cubic LiAgTe (space group F-43m, No. 216), (110) slab, thickness t = 9.2 Å
functional: PBE
electron affinity (EA): 3.11 eV

orthorhombic GeSi₄C (space group Imm2, No. 44)
functional: LDA
atomic volume: 16.6 Å³/atom

tetragonal Pt₃Rh₅ (space group I4/mmm, No. 139)
functional: PET-OMAD-S (machine-learned potential)
E_f: -0.03 eV atom⁻¹

NiAs-type NiBi (space group P6₃/mmc, No. 194), (10-10) slab, thickness t = 3.6 Å
functional: PBE
DOS within ~0.2 eV of EF: 1.370 states/eV per atom